Simulation summary

formula	symmetry	case	experiment	method	remark	result
tetragonal CuNi$_6$Ir	P4/mmm	Pt substitutional on Ni (next to 4 Ir and 8 Ni), 1 out of 24	-	BEEF-vdW	doubtful	total magnetization of the cell 14.86 μB
rhombohedral BaSb$_2$AlGaO$_7$	R3	-	-	DFT (LDA)	-	hole eff. mass (directional harmonic avg.) 1.614 mₑ
chalcopyrite silver indium telluride	-	-	bulk modulus 29.6 GPa (chalcopyrite)	SOGGA	-	B$_0$ 46 GPa
tetragonal Ir$_8$W	I4/mmm	-	-	hybrid DFT (HSE06)	-	D(E) averaged from about 0.2 eV below to about 0.2 eV above E$_F$ 0.542 states/eV per atom
Ca2SnS4	Pbam	(100) surface, 10.6 Å film	-	hybrid DFT (HSE06)	-	E$_{surf}$ 0.86 J m-2
tetragonal CoMnV$_6$	P4/mmm	Ni substitutional on Co, 1 out of 4	-	r2SCAN+rVV10	-	D(E) averaged from about 0.4 eV below to about 0.4 eV above E$_F$ 0.847 states/eV per atom
orthorhombic Y$_3$LaAs$_4$	Cmmm	neutral La interstitial, periodic cell with 32 atoms	-	DFT (r2SCAN)	-	max. displacement of host atoms 2.458 Å
hexagonal Zn$_3$Ir$_2$NiLa$_3$	P$\bar{6}$2m	-	-	DFT (LDA)	-	D(E) averaged from about 0.4 eV below to about 0.4 eV above E$_F$ 0.575 states/eV per atom
tetragonal SnIn$_2$S (110)	I$\bar{4}$2d	4.4 Å thick	-	HSE03+SOC	-	CBM depth below vacuum 3.54 eV
rhombohedral CuLi$_3$Cl$_4$	R3m	Te substitutional on Cl (site 4 of 4), 1 out of 16	-	r2SCAN+rVV10	-	substitution energy 3.56 eV
tetragonal ZnRh$_5$Mg$_2$B$_2$	P4/mbm	Cd substitutional on Mg, 1 out of 8	-	AM05	doubtful: it includes the strain energy of another functional's geometry	substitution energy 1.02 eV
monoclinic Ni$_3$FeP$_2$	C2/c	neutral missing Ni atom (6-fold site), periodic cell with 24 atoms	-	DFT (LDA)	-	D(E) averaged from about 0.4 eV below to about 0.4 eV above E$_F$ 0.504 states/eV per atom
orthorhombic V$_3$NbTa$_4$C$_8$	Pmm2	neutral missing C atom (site 3 of 6), 32-atom supercell, elemental reference states	-	DFT (r2SCAN)	-	formation energy 0.32 eV
Ti2MoCu	Fm-3m	neutral Mo-on-Ti antisite, 32-atom cell	-	DFT (r2SCAN)	-	average outward movement of the atoms coordinating the defect site -0.005 Å; max. displacement of host atoms 0.036 Å
Au3Cu	Pm-3m	As substituting for Au, 1 in 24	-	hybrid DFT (HSE06)	doubtful	D(E) averaged from about 0.4 eV below to about 0.4 eV above E$_F$ 0.271 states/eV per atom
CsMg4PAs2	P4/mmm	neutral P interstitial, 32-atom cell, from the pure elements	-	DFT (LDA)	doubtful: it includes the strain energy of another functional's geometry	formation energy 1.55 eV